First-principles data

HSEsol gives the (111) facet of L12 PtNi3 in Pm-3m, No. 221 (8.3 Å thick film) (remark: doubtful) a workfunction of 4.59 eV.
SCAN predicts that titanium substituting for hafnium (Ti_Hf) (next to 4 C and 2 N) in Hf2NbCN2 in I4mm, No. 107 (1/10 substitution) (remark: doubtful: it includes the strain energy of another functional's geometry) has a substitutional energy of 0.06 eV.